Simulation summary

crystal & case & method & remark & effective correlation energy U (charge +1) [eV] \\
\hline
Ga vacancy near the GaN(0001)/HfO$_2$ interface & 3.5 Å into GaN from interface 1, Ga-polarity (0001) face of GaN touching HfO$_2$, 4 bonds to N & DFT-r2SCAN & one site in one model; a lower electronic state wasn't relaxed; the defect moves or rebonds away from this site; includes a wider rearrangement of the stack; a broken-symmetry spin state; the same calculation in HSE06 missed its lab check & -0.79 \\